First-principles data

- 4H-carborundum, titanium atom occupying a silicon lattice site paired with a phosphorus atom occupying a silicon lattice site, 4H polytype, charge 0, spin 1/2, on the quasi-cubic site of Si and the quasi-cubic site of Si, about C1 symmetry, nucleus: Si with 4 C at 1.87 to 1.90 Å, 3.03 Å from the atom with the most spin: HSE06 (remark: the isotropic part lacks core polarization) principal ²⁹Si hyperfine value (smallest in size) -21.4 MHz, principal ²⁹Si hyperfine value (middle in size) -22.0 MHz, principal ²⁹Si hyperfine value (largest in size) -23.9 MHz
- sinoite (disilicon dinitride oxide), fluorine atom occupying an oxygen lattice site paired with a fluorine atom occupying an oxygen lattice site, charge -1, spin 1/2, about Cs symmetry, nucleus: Si with 1 O at 1.64 Å and 3 N at 1.72 to 1.73 Å, 3.03 Å from the atom with the most spin, mean of 2 alike: HSE06 (remark: this charge is never the stable one; the isotropic part lacks core polarization) principal ²⁹Si hyperfine value (smallest in size) -26.5 MHz, principal ²⁹Si hyperfine value (middle in size) -26.8 MHz, principal ²⁹Si hyperfine value (largest in size) -31.6 MHz
- α-quartz SiO2 in P3221, Al on Si's site next to Ga on Si's site, charge -1, spin 1/2, about C1 symmetry, nucleus: Si with 4 O at 1.58 to 1.63 Å, 3.67 Å from the atom with the most spin: HSE06 (remark: the isotropic part lacks core polarization) principal ²⁹Si hyperfine value (smallest in size) 0.41 MHz, principal ²⁹Si hyperfine value (middle in size) 1.18 MHz, principal ²⁹Si hyperfine value (largest in size) 1.36 MHz
- tetragonal zirconium(IV) silicate in I41/amd, #141, yttrium atom occupying a zirconium lattice site paired with a nitrogen atom occupying an oxygen lattice site, charge 0, spin 1, about Cs symmetry, nucleus: Si with 3 O at 1.58 to 1.60 Å and 1 N at 1.78 Å, 1.78 Å from the atom with the most spin: HSE06 (remark: the isotropic part lacks core polarization) principal ²⁹Si hyperfine value (smallest in size) 24.4 MHz, principal ²⁹Si hyperfine value (middle in size) 25.4 MHz, principal ²⁹Si hyperfine value (largest in size) 25.5 MHz
- beta-trisilicon tetranitride, technetium atom occupying a silicon lattice site, charge -2, spin 1/2, about C1 symmetry, nucleus: Si with 4 N at 1.64 to 1.77 Å, 3.03 Å from the atom with the most spin: HSE06 (remark: the isotropic part lacks core polarization) principal ²⁹Si hyperfine value (smallest in size) -11.3 MHz, principal ²⁹Si hyperfine value (middle in size) -13.2 MHz, principal ²⁹Si hyperfine value (largest in size) -15.8 MHz
- diamond cubic elemental silicon, interstitial lithium paired with a single vacancy, charge +1, spin 1, about C3v symmetry, nucleus: Si with 4 Si at 2.36 to 2.37 Å, 3.69 Å from the atom with the most spin, mean of 3 alike: HSE06 (remark: the isotropic part lacks core polarization) principal ²⁹Si hyperfine value (smallest in size) -8.31 MHz, principal ²⁹Si hyperfine value (middle in size) -8.83 MHz, principal ²⁹Si hyperfine value (largest in size) -16.4 MHz